Simulation summary

* vacancy-ordered double perovskite cesium hexabromozirconate: r²SCAN static k value 7
* rhombohedral Al2Ga2LuN5 (space group R3m): GGA-PBEsol static k value 11
* orthorhombic AgCuFr2Te4Ti (space group C222): r²SCAN static k value 9
* Cs2Sn2O3 (space group R-3m): r²SCAN (remark: doubtful) static k value 9